{"formula": "PbGe₂Te₃", "sg": "Cm", "case": "biaxial ε∥ = +1%, (001) plane", "xc": "vdW-DF3-opt1", "calculated direct band gap [eV]": 0.827}